Simulation summary

compound & space group & case & theory & result \\
\hline
strontium metaniobate & P-31m & -2.4% biaxial strain in the (0001) plane, other dimensions held & HSE & electron effective mass 1.34 m_e \\
V$_{3}$W$_{5}$ & Im-3m & +1.2% uniaxial strain along [111] & MACE-MPA-0 (machine-learned potential) & volume 15.2 Å³/atom \\